DFT results

HSE06 on r2SCAN geometries predicts that an O atom (bonded to 3 Ga at 1.85 to 1.94 Å) in amorphous indium-gallium oxide (1:2 In:Ga) (defect-free, quenched sample 3) (remark: such values missed their lab check; a learned potential made the glass) has a NQCC C_Q for ¹⁷O of 6.74 MHz. LAK on r2SCAN geometries predicts that an O atom (bonded to 1 Ga and 2 Zn; 3.36 Å from the defect) at an O vacancy (charge +2; the missing O was bonded to 3 Zn; nearest metals Zn at 2.1 Å, Zn at 2.7 Å, Zn at 2.7 Å, Ga at 3.2 Å and Zn at 3.3 Å) in amorphous gallium-zinc oxide (1:2 Ga:Zn) (remark: such values missed their lab check; a learned potential made the glass; includes a lasting rearrangement of the glass) has a NQCC C_Q for ¹⁷O of 5.78 MHz.